First-principles data

Task: estimate the HSE06 result for KCuO [I4/mmm, No. 139].
Answer: electronic permittivity 3.22, refractive index 1.80, birefringence 0.146, reflectance below the gap 0.081 and electronic polarisability 5.96 Å³ per formula unit

Task: estimate the HSE06 result for CaHfO3 (calcium hafnate) [R-3, No. 148].
Answer: electronic permittivity 3.51, refractive index 1.87, birefringence 0.095, reflectance below the gap 0.092 and electronic polarisability 7.33 Å³ per formula unit